Calculated properties

At the r2SCAN+rVV10 level, Br6 Pb2 Pd1 in P21/c shows an electron occupation of the 6s subshell per lead atom of 2.0, a Pb 6s-band center vs. VBM (occupied states) of -7.00 eV, an electron occupation of the 6p subshell per lead atom of 1.4, an electron occupation of the 4d subshell per palladium atom of 8.9, a Pd 4d-band center vs. VBM (occupied states) of -1.93 eV and an electron occupation of the 4p subshell per bromine atom of 5.3.
According to DFT-r2SCAN, Hf1 K2 N4 U1 in P2/m has an electron occupation of the 5d subshell per hafnium atom of 2.0, a Hf 5d-band center vs. VBM (occupied states) of -2.73 eV, an electron occupation of the 2p subshell per nitrogen atom of 4.0 and a N 2p-band center vs. VBM (occupied states) of -2.16 eV.
According to r2SCAN+rVV10, C12H11BrN2O in P-1 has an electron occupation of the 2p subshell per nitrogen atom of 3.6, a N 2p-band center vs. VBM (occupied states) of -4.76 eV, an electron occupation of the 4p subshell per bromine atom of 5.0 and a Br 4p-band center vs. VBM (occupied states) of -2.42 eV.
According to r2SCAN+rVV10, Cl6 Pt1 Zn1 in C2 has an electron occupation of the 3d subshell per zinc atom of 10, a Zn 3d-band center vs. VBM (occupied states) of -5.20 eV, an electron occupation of the 5d subshell per platinum atom of 8.0, a Pt 5d-band center vs. VBM (occupied states) of -3.62 eV, an electron occupation of the 3p subshell per chlorine atom of 5.4 and a Cl 3p-band center vs. VBM (occupied states) of -2.21 eV.
According to DFT-r2SCAN, Ge2 Pt4 Sr3 in C2/m has an electron occupation of the 5d subshell per platinum atom of 9.2, an occupied Pt 5d band centre relative to EF of -3.21 eV, an electron occupation of the 4s subshell per germanium atom of 1.6, an occupied Ge 4s band centre relative to EF of -9.01 eV, an electron occupation of the 4p subshell per germanium atom of 3.2 and an occupied Ge 4p band centre relative to EF of -3.43 eV.
At the r2SCAN+rVV10 level, Rb3Y3SnSe8 in R-3m shows an electron occupation of the 4p subshell per selenium atom of 4.8 and a Se 4p-band center vs. VBM (occupied states) of -1.54 eV.
According to r2SCAN+U, F5 Na1 O1 Rb2 V1 in I4mm has an electron occupation of the 4p subshell per rubidium atom of 6.0, a Rb 4p-band center vs. VBM (occupied states) of -9.44 eV, an electron occupation of the 3d subshell per vanadium atom of 2.9, a V 3d-band center vs. VBM (occupied states) of -3.39 eV, an electron occupation of the 2p subshell per oxygen atom of 4.8 and an O 2p-band center vs. VBM (occupied states) of -3.03 eV.
At the DFT-r2SCAN level, AuZnAl in F-43m shows an electron occupation of the 5d subshell per gold atom of 9.6, an occupied Au 5d band centre relative to EF of -5.74 eV, an electron occupation of the 3d subshell per zinc atom of 10, an occupied Zn 3d band centre relative to EF of -7.48 eV, an electron occupation of the 3p subshell per aluminum atom of 2.6 and an occupied Al 3p band centre relative to EF of -3.45 eV.
At the DFT-r2SCAN level, PdPtAuB in R3m shows an electron occupation of the 4d subshell per palladium atom of 9.2, an occupied Pd 4d band centre relative to EF of -3.39 eV, an electron occupation of the 5d subshell per platinum atom of 8.8, an occupied Pt 5d band centre relative to EF of -4.09 eV, an electron occupation of the 5d subshell per gold atom of 9.8 and an occupied Au 5d band centre relative to EF of -3.80 eV.
At the r2SCAN+U level, FeInGaF6 in C2 shows an electron occupation of the 3d subshell per iron atom of 6.1, a Fe 3d-band center vs. VBM (occupied states) of -3.29 eV, an electron occupation of the 5s subshell per indium atom of 1.9, an In 5s-band center vs. VBM (occupied states) of -1.61 eV, an electron occupation of the 5p subshell per indium atom of 0.3 and an In 5p-band center vs. VBM (occupied states) of -5.20 eV.
At the r2SCAN+rVV10 level, Au1 Sb3 Se3 in P21/m shows an electron occupation of the 5d subshell per gold atom of 9.6, an occupied Au 5d band centre relative to EF of -5.19 eV, an electron occupation of the 5s subshell per antimony atom of 1.8, an occupied Sb 5s band centre relative to EF of -9.01 eV, an electron occupation of the 5p subshell per antimony atom of 2.9 and an occupied Sb 5p band centre relative to EF of -3.92 eV.
According to r2SCAN+rVV10, C7H12O2 in P21 has an electron occupation of the 2p subshell per carbon atom of 2.9, a C 2p-band center vs. VBM (occupied states) of -4.08 eV, an electron occupation of the 1s subshell per hydrogen atom of 0.7, a H 1s-band center vs. VBM (occupied states) of -4.20 eV, an electron occupation of the 2p subshell per oxygen atom of 4.5 and an O 2p-band center vs. VBM (occupied states) of -3.17 eV.
At the r2SCAN+U level, B5 Cu1 O10 Tm1 in Ibam shows an electron occupation of the 2p subshell per oxygen atom of 4.9 and an O 2p-band center vs. VBM (occupied states) of -3.56 eV.
At the DFT-r2SCAN level, Al2 In2 La3 in C2/m shows an electron occupation of the 5d subshell per lanthanum atom of 2.1, an occupied La 5d band centre relative to EF of -1.42 eV, an electron occupation of the 4f subshell per lanthanum atom of 0.1, an occupied La 4f band centre relative to EF of -1.10 eV, an electron occupation of the 5s subshell per indium atom of 1.2 and an occupied In 5s band centre relative to EF of -5.36 eV.
According to DFT-r2SCAN, C1 Ni2 Si1 Y2 in Immm has an electron occupation of the 2p subshell per carbon atom of 3.5 and an occupied C 2p band centre relative to EF of -3.68 eV.
At the DFT-r2SCAN level, Al1 Pd1 Pt1 Y1 in P63mc shows an electron occupation of the 3p subshell per aluminum atom of 2.2 and an occupied Al 3p band centre relative to EF of -3.32 eV.
According to r2SCAN+rVV10, CaLaCuTeS2 in Cmcm has an electron occupation of the 5d subshell per lanthanum atom of 1.9, an electron occupation of the 4f subshell per lanthanum atom of 0.2, a La 4f-band center vs. VBM (occupied states) of -1.86 eV, an electron occupation of the 3d subshell per copper atom of 9.7, a Cu 3d-band center vs. VBM (occupied states) of -2.31 eV and an electron occupation of the 5s subshell per tellurium atom of 1.8.
According to r2SCAN+rVV10, C8H4MnO4 in P2/c has an electron occupation of the 2p subshell per oxygen atom of 4.8 and an O 2p-band center vs. VBM (occupied states) of -4.80 eV.
According to DFT-r2SCAN, Ba1 Ga1 Ge1 Mg2 in I4mm has an electron occupation of the 4s subshell per germanium atom of 1.6, an occupied Ge 4s band centre relative to EF of -8.32 eV, an electron occupation of the 4p subshell per germanium atom of 4.0 and an occupied Ge 4p band centre relative to EF of -2.08 eV.
According to r2SCAN+rVV10, C8 N4 S3 in P21/c has an electron occupation of the 2p subshell per carbon atom of 2.4, a C 2p-band center vs. VBM (occupied states) of -5.61 eV, an electron occupation of the 2p subshell per nitrogen atom of 3.4, a N 2p-band center vs. VBM (occupied states) of -3.79 eV, an electron occupation of the 3p subshell per sulfur atom of 3.6 and a S 3p-band center vs. VBM (occupied states) of -3.89 eV.
At the DFT-r2SCAN level, Ca2 Cu3 Ge4 Pt1 in P-4m2 shows an electron occupation of the 4p subshell per germanium atom of 3.3 and an occupied Ge 4p band centre relative to EF of -3.31 eV.
At the r2SCAN+rVV10 level, C10H22N4S2 in P21/c shows an electron occupation of the 2p subshell per carbon atom of 2.9, a C 2p-band center vs. VBM (occupied states) of -5.55 eV, an electron occupation of the 1s subshell per hydrogen atom of 0.6, a H 1s-band center vs. VBM (occupied states) of -5.99 eV, an electron occupation of the 2p subshell per nitrogen atom of 3.0 and a N 2p-band center vs. VBM (occupied states) of -4.28 eV.
According to r2SCAN+rVV10, C9H5FN2O3 in P21/c has an electron occupation of the 2p subshell per carbon atom of 2.7, a C 2p-band center vs. VBM (occupied states) of -4.67 eV, an electron occupation of the 1s subshell per hydrogen atom of 0.7, a H 1s-band center vs. VBM (occupied states) of -5.64 eV, an electron occupation of the 2p subshell per oxygen atom of 4.2 and an O 2p-band center vs. VBM (occupied states) of -3.99 eV.
At the DFT-r2SCAN level, Cr5 Ga1 Se8 in F-43m shows an electron occupation of the 4s subshell per gallium atom of 1.1, an occupied Ga 4s band centre relative to EF of -8.02 eV, an electron occupation of the 4p subshell per gallium atom of 1.7, an electron occupation of the 3d subshell per chromium atom of 4.7, an occupied Cr 3d band centre relative to EF of -2.36 eV and an electron occupation of the 4p subshell per selenium atom of 4.6.
At the r2SCAN+rVV10 level, C16H17NSi in P21/m shows an electron occupation of the 2p subshell per carbon atom of 3.0 and a C 2p-band center vs. VBM (occupied states) of -4.35 eV.
At the r2SCAN+rVV10 level, As1 F5 N4 S4 in P21/m shows an electron occupation of the 3p subshell per sulfur atom of 2.9, a S 3p-band center vs. VBM (occupied states) of -4.14 eV, an electron occupation of the 2p subshell per fluorine atom of 5.6 and a F 2p-band center vs. VBM (occupied states) of -4.45 eV.
According to DFT-r2SCAN, SrRhZnSn2 in P4/nmm has an electron occupation of the 5p subshell per tin atom of 3.2 and an occupied Sn 5p band centre relative to EF of -2.67 eV.
According to r2SCAN+rVV10, C24H22N4O6 in P-1 has an electron occupation of the 2p subshell per carbon atom of 2.7, a C 2p-band center vs. VBM (occupied states) of -5.15 eV, an electron occupation of the 1s subshell per hydrogen atom of 0.6, a H 1s-band center vs. VBM (occupied states) of -6.57 eV, an electron occupation of the 2p subshell per oxygen atom of 4.6 and an O 2p-band center vs. VBM (occupied states) of -3.53 eV.
At the DFT-r2SCAN level, Ba1 La2 Ni9 in R-3m shows an electron occupation of the 3d subshell per nickel atom of 8.9 and an occupied Ni 3d band centre relative to EF of -1.82 eV.
At the DFT-r2SCAN level, Ir3 La2 P4 Ru1 in P-4m2 shows an electron occupation of the 5d subshell per lanthanum atom of 2.3, an occupied La 5d band centre relative to EF of -3.29 eV, an electron occupation of the 4f subshell per lanthanum atom of 0.2, an occupied La 4f band centre relative to EF of -2.27 eV, an electron occupation of the 4d subshell per ruthenium atom of 7.4 and an occupied Ru 4d band centre relative to EF of -2.77 eV.
At the r2SCAN+rVV10 level, ordered La2Se0.5S2.5 in Immm shows an electron occupation of the 5d subshell per lanthanum atom of 1.7, an electron occupation of the 4f subshell per lanthanum atom of 0.2, a La 4f-band center vs. VBM (occupied states) of -1.00 eV, an electron occupation of the 4p subshell per selenium atom of 4.7, a Se 4p-band center vs. VBM (occupied states) of -1.93 eV and an electron occupation of the 3p subshell per sulfur atom of 4.7.
According to DFT-r2SCAN, Al1 Hf3 N2 in P63/mmc has an electron occupation of the 3p subshell per aluminum atom of 2.2, an occupied Al 3p band centre relative to EF of -2.63 eV, an electron occupation of the 5d subshell per hafnium atom of 2.7, an occupied Hf 5d band centre relative to EF of -3.21 eV, an electron occupation of the 2p subshell per nitrogen atom of 4.1 and an occupied N 2p band centre relative to EF of -5.55 eV.